Calculated properties

formula	system	method	remark	result
fourth transition state in the aqueous cleavage of the Si-O bond of Si(OH)2-O in the ring Si(OH)2O(SiH2O)3 (a cluster model of SiO2) by HF with HCl	3 further explicit waters, etchant at 1 mol/L, its parts already together, associative path; at this point: Si-O breaks	B3LYP-D4/C-PCM	-	d(Si–O) for the bond to the leaving group 2.181 angstrom; magnitude of the imaginary frequency ν‡ 93 cm-1
rutile GeO2	As_Ge–N_O pair, charge +1, spin 1/2, about Cs symmetry, nucleus: As with 5 O at 1.81 to 1.86 Å and 1 N at 1.88 Å, part of the defect, 1.88 Å from the atom with the most spin	HSE06 hybrid DFT	the isotropic part lacks core polarization; in a test radical the isotropic part was over 25% off the all-electron value	⁷⁵As isotropic hyperfine coupling constant a_iso -104 MHz; ⁷⁵As dipolar hyperfine coupling A_dip (A∥ = A_iso + 2A_dip) -4.21 MHz